Simulation summary

r2SCAN predicts that tetragonal Nb$_2$Mo$_5$W [I4/mmm, #139] has a formation energy of -0.10 eV/atom.
DD-r²SCANH predicts that zinc-blende gallium mononitride has a calculated band gap of 3.48 eV. In the lab, it shows a band gap of 3.23 eV (β, 300 K, direct).
PBEsol gives trigonal SrMg$_2$S$_3$ [P$\bar{3}$m1, #164] a hole mass (harmonic mean over directions) of 0.463 m_e, a shear modulus (Hill average) of 41.14 GPa, a Young's modulus (Hill average) of 102.7 GPa, an elastic constant C11 of 116.5 GPa and an elastic constant C12 of 42.54 GPa.
PBEsol predicts that monoclinic ZnV$_2$Te$_4$ [C2/m, #12] has a net magnetic moment of 0.57 μB/atom.
HSE06 gives tetragonal Co$_2$NiZnN [P4/mmm, #123] a calculated band gap of 0.00 eV.
LDA predicts that BaBi2ZrO6 [R-3] (remark: without LO-TO splitting) has a highest zone-center phonon frequency of 649 cm-1.
HISS predicts that tetragonal HfRuCuSi$_2$ [I$\bar{4}$m2, #119] has a density of states within about 0.2 eV of the Fermi level of 0.516 states/eV per atom.
PBEsol predicts that CaPtAl [P-62m] has a phonon-limited resistivity at 300 K of 23.6 μΩ cm.